Al5Ga3N7P in P3m1, No. 156, cadmium-for-aluminum substitution (site 1 of 5), on 1 of 15 sublattice sites by r²SCAN+D3(BJ)-ATM (remark: doubtful) => cell spin magnetic moment 0.120 μB, maximum spin magnetic moment on a single atom 0.026 μB
Sn5AlMn6Zr in P-6m2, No. 187, indium-for-tin substitution (site 3 of 4), on 1 of 15 sublattice sites by DFT-r2SCAN (remark: doubtful) => cell spin magnetic moment 41.42 μB
Fe3Co4Al in P4/mmm, Ru substituting for Co, 1 in 16 by DFT-PBEsol (remark: doubtful) => cell spin magnetic moment 55.19 μB
tetragonal lanthanum niobate, gallium-for-niobium substitution, on 1 of 8 sublattice sites by r²SCAN+D3(BJ)-ATM => cell spin magnetic moment 2 μB, maximum spin magnetic moment on a single atom 0.359 μB
Rh2O3(II)-type aluminium oxide, gold-for-aluminum substitution, on 1 of 16 sublattice sites by LDA+U => cell spin magnetic moment 1.999 μB, maximum spin magnetic moment on a single atom 0.856 μB
3R β-CuCNS in R3m, No. 160, selenium-for-copper substitution, on 1 of 16 sublattice sites by r²SCAN+D3(BJ)-ATM (remark: doubtful) => cell spin magnetic moment 0.499 μB, maximum spin magnetic moment on a single atom 0.021 μB
ordered Sc0.5Al0.5N in Pm, No. 6, neutral vacant aluminum site (site 1 of 4), simulation box of 32 atoms by OFR2 (remark: doubtful: the moment doesn't fit the electron count, so bands are partly filled on this k-mesh) => cell spin magnetic moment 2.053 μB, maximum spin magnetic moment on a single atom 0.482 μB
B20 cobalt monosilicide in P2_13, No. 198, manganese-for-silicon substitution, on 1 of 16 sublattice sites by vdW-DF2 (remark: doubtful: the moment doesn't fit the electron count, so bands are partly filled on this k-mesh) => cell spin magnetic moment 3.407 μB, maximum spin magnetic moment on a single atom 2.980 μB
monoclinic nickel(II) tungstate, arsenic-for-tungsten substitution, 25% As doping by DFT-r2SCAN (remark: not the ground state) => cell spin magnetic moment 7.019 μB, maximum spin magnetic moment on a single atom 1.641 μB
gallium(II) selenide in P-6m2, No. 187, lithium-for-selenium substitution (site 1 of 2), on 1 of 16 sublattice sites by HSE06+D3(BJ) (remark: doubtful) => cell spin magnetic moment 0.500 μB, maximum spin magnetic moment on a single atom 0.046 μB
H2MnP2O7 in C2/c, No. 15, chromium-for-manganese substitution, on 1 of 4 sublattice sites by DFT-PBEsol => cell spin magnetic moment 19 μB, maximum spin magnetic moment on a single atom 4.248 μB
Zn2NBr in Pna2_1, No. 33, carbon-for-nitrogen substitution, on 1 of 8 sublattice sites by r²SCAN+D4 => cell spin magnetic moment 1 μB, maximum spin magnetic moment on a single atom 0.453 μB
Ga3Al3P4As2 in P3m1, neutral Al vacancy (site 3 of 3), 48-atom cell by DFT-PBEsol (remark: doubtful: the moment doesn't fit the electron count, so bands are partly filled on this k-mesh) => cell spin magnetic moment 0.807 μB, maximum spin magnetic moment on a single atom 0.225 μB
Ga2Ti2O7 in P21/c, Cd substituting for Ga, 1 in 8 by DFT-r2SCAN => cell spin magnetic moment 1 μB, maximum spin magnetic moment on a single atom 0.566 μB
tin(IV) sulfide in R-3m, No. 166, rhodium-for-tin substitution (site 2 of 2), on 1 of 12 sublattice sites by DFT (LDA) (remark: doubtful: it relaxed to a cell whose proportions differ from the given one's by over 8%) => cell spin magnetic moment 0.000 μB, maximum spin magnetic moment on a single atom 0.000 μB
β-indium monoselenide in P6_3/mmc, No. 194, niobium-for-selenium substitution, on 1 of 16 sublattice sites by DFT-r2SCAN => cell spin magnetic moment 1 μB, maximum spin magnetic moment on a single atom 0.809 μB
Zn3V2O8 in Cmce, Re substituting for Zn (site 2 of 2), 1 in 6 by mTASK => cell spin magnetic moment 5 μB, maximum spin magnetic moment on a single atom 2.632 μB
AgCd2GaS4 in Pmn21, Ti substituting for Ga, 1 in 4 by optB88-vdW => cell spin magnetic moment 0.926 μB, maximum spin magnetic moment on a single atom 0.823 μB
YSbS3 in P2_1/m, No. 11, silicon-for-antimony substitution, on 1 of 6 sublattice sites by DFT-r2SCAN => cell spin magnetic moment 1 μB, maximum spin magnetic moment on a single atom 0.256 μB
Ca6TiO8 in Fm-3m, neutral Ti-on-Ca antisite, 30-atom cell by DFT-PBEsol => cell spin magnetic moment 1.999 μB, maximum spin magnetic moment on a single atom 1.140 μB
MnCaF5 in C2/c, No. 15, magnesium-for-manganese substitution, on 1 of 4 sublattice sites by r²SCAN+rVV10 (remark: not the ground state) => cell spin magnetic moment 11 μB, maximum spin magnetic moment on a single atom 3.190 μB
andalusite (Al2SiO5), chromium-for-silicon substitution, on 1 of 4 sublattice sites by DFT-PBEsol => cell spin magnetic moment 2 μB, maximum spin magnetic moment on a single atom 1.575 μB
NaCs2AsBr6 in Fm-3m, No. 225, neutral copper interstitial defect, simulation box of 30 atoms by DFT-PBEsol => cell spin magnetic moment 1 μB, maximum spin magnetic moment on a single atom 0.242 μB
ordered Ga0.375Al0.625P0.625As0.375 in Cm, No. 8, silicon-for-aluminum substitution (site 2 of 5), 10% Si doping by DFT (LDA) (remark: doubtful) => cell spin magnetic moment 0.134 μB, maximum spin magnetic moment on a single atom 0.012 μB